DFT results

| compound | case | theory | remark | mean bond length of Cl bound to 1 cation (at the face with the higher vacuum level) [Å] | mean Bader charge of Cl bound to 1 cation (at the face with the higher vacuum level) [e] | mean bond length of Cl bound to 2 cations (at the face with the higher vacuum level) [Å] | mean Bader charge of Cl bound to 2 cations (at the face with the higher vacuum level) [e] | mean bond length of O bound to 3 cations (at the face with the higher vacuum level) [Å] | mean Bader charge of O bound to 3 cations (at the face with the higher vacuum level) [e] |
|---|---|---|---|---|---|---|---|---|---|
| vacuum-separated HfO2 (110) slab containing 8 cation planes and constructed from the non-centrosymmetric orthorhombic structure (space group Pca2_1) | polar along c, each face carrying 3 HCl per 36 Å² surface cell | r2SCAN+rVV10 | not checked against measurements; some molecules are loosely bound and turn easily; sensitive to the arrangement of H | 2.52 | -0.66 | 2.58 | -0.68 | 2.07 | -1.29 |